r²SCAN+rVV10 run on Pb2Cs3Br4Cl3 (Imm2, no. 44) finished: calculated E_g^dir = 2.42 eV, calculated band gap in the presence of spin-orbit coupling = 1.51 eV
r²SCAN+rVV10 run on rubidium neptunium plutonium sulfide (Rb2NpPuS4) (P2/m, no. 10) finished: ΔH_f = -1.9 eV/atom
r²SCAN+U run on FeMg2TeO6 (P1, no. 1) finished: 2p orbital population per O atom (occupied states) = 5.2, occupied O 2p band center relative to the valence band maximum = -4.07 eV
r²SCAN+rVV10 run on calcium bismuth phosphide (Ca3BiP) (P4/mbm, no. 127) finished: hole eff. mass (ab plane) = 0.25 mₑ, hole effective mass along [001] = 0.41 mₑ
r²SCAN run on lanthanum gold gallium oxide (La4AuGaO) (Cmcm, no. 63) finished: interband ε_2 at 3 eV = 7.9, interband ε_2 at 5 eV = 4.6
r²SCAN+rVV10 run on C16H12O2S2 (P21/c) finished: calculated E_gap = 2.8 eV
r²SCAN run on europium cobalt phosphide (Eu2Co12P7) (P-6, no. 174) finished: saturation magnetisation μ_0M_s = 0.99 T, spin polarization P at the Fermi energy = 76 %
r²SCAN run on sodium cerium thorium sulfide (Na3Ce2ThS6) (C2/m, no. 12) finished: Th-site V_zz = 5.72 ×10²¹ V/m², EFG asymmetry parameter η at the Th site = 0.20, abs(C_Q) for Th = 430 MHz, highest-frequency Th NQR line = 128 MHz
r²SCAN+U+rVV10 run on potassium manganese iodide (K3Mn2I8) (R-3m, no. 166) finished: magnetic moment on the manganese atom = 4.38 μB
r²SCAN run on palladium hafnium antimonide (Pd2HfSb) (P4/mmm, no. 123) finished: λ_dip (reflectance) = 460 nm, reflectance at the dip minimum = 47 %
r²SCAN+rVV10 run on TlGaTe2 (I4/mcm) finished: modulus of elasticity in shear = 17.0 GPa, Young's modulus E = 42.8 GPa, Poisson's ratio ν = 0.26, D_calc = 7.18 g/cc, B = 28.6 GPa, universal elastic anisotropy (A_U) = 0.33
HSE06 run on silver manganese chromium sulfide (AgMnCr4S8) (F-43m, no. 216) finished: calculated E_gap = 0.0 eV